bare zinc-blende ZnS(110), surface Zn atom (bonded to 3 S, and to O of the adsorbate; 0.3 Å below the adsorbate-free surface's top heavy atom) beside intact adsorbed MeOH, surface concentration Γ = 0.82 nm⁻² by r2SCAN ΔSCF on r2SCAN+rVV10 geometries (remark: its lab check passed, but had no case like this; its calibration, in a metal, may not carry over) => Zn 2p3/2 core ionization energy (relative to the vacuum level of the surface with no adsorbate, calibrated using one experimental peak) 1027.15 eV
hydroxylated wurtzite ZnO(0001), with 5.6 bridging OH per nm², surface Zn atom (bonded to 5 O; 1.1 Å below the adsorbate-free surface's top heavy atom) beside intact adsorbed N2H4, coverage 0.92 per nm² by HSE06 ΔSCF on r2SCAN+rVV10 geometries (remark: the slab has an unscreened polarization field; the slab's own field lowers the top's lines by roughly 0.2 eV against the substrate's; its calibration, in a metal, may not carry over; a bond of the surface opens) => Zn 2p3/2 core ionization energy (relative to the vacuum level of the surface with no adsorbate, calibrated using one experimental peak) 1024.24 eV
OH-terminated amorphous InGaZnO4 (6.9 OH nm⁻²), surface Zn atom (bonded to 5 O; 3.2 Å below the adsorbate-free surface's top heavy atom) beside the adsorbed product of the step O-H* + O-AlMeCl* → (O)2AlCl* + CH4 (earlier: AlMe2Cl monomer binds at O-H and loses Me as CH4), surface concentration Γ = 0.86 nm⁻² by PBEsol ΔSCF on r2SCAN+rVV10 geometries (remark: its lab check passed, but had no case like this; one small patch, and a learned potential made the glass; the surface is metastable, as it has a lower form; its calibration, in a metal, may not carry over; the product may have lower forms) => Zn 2p3/2 core ionization energy (relative to the vacuum level of the surface with no adsorbate, calibrated using one experimental peak) 1025.93 eV
bare TiN(100), Zn atom (bonded to Ti of the surface) of the adsorbed product of the step ZnEt* → Zn* + Et* (earlier: ZnEt2 dissociates at its bond to Et), coverage 0.86 per nm² by r2SCAN ΔSCF on r2SCAN+rVV10 geometries (remark: its lab check passed, but had no case like this; its calibration, in a metal, may not carry over; the product may have lower forms) => Zn 2p3/2 core-level binding energy (CLBE, Fermi-level reference, aligned to one measured peak) 1022.40 eV
hydroxylated (-111) face of monoclinic-phase HfO2 bearing 2.3 terminal and 2.3 bridging OH groups per square nanometer, Zn atom (in HOZn; bonded to O, and to 2 O of the surface) of the adsorbed product of the step O-ZnEt* + H2O → O-Zn(OH)* + C2H6 (earlier: ZnEt2 binds at O-H and loses Et as C2H6), surface concentration Γ = 0.76 nm⁻² by HSE06 ΔSCF on r2SCAN+rVV10 geometries (remark: its lab check passed, but had no case like this; its calibration, in a metal, may not carry over; the product may have lower forms) => Zn 2p3/2 core ionization energy (relative to the vacuum level of the surface with no adsorbate, calibrated using one experimental peak) 1027.65 eV
bare Pd(111) surface, Zn atom (in C2H5Zn; bonded to C, and to 3 Pd of the surface) of the adsorbed product of the step ZnEt2 → ZnEt* + Et*, surface concentration Γ = 0.95 nm⁻² by RPBE ΔSCF on r2SCAN+rVV10 geometries (remark: its lab check passed, but had no case like this; its calibration, in a metal, may not carry over; the product may have lower forms) => Zn 2p3/2 core-level binding energy (CLBE, Fermi-level reference, aligned to one measured peak) 1020.76 eV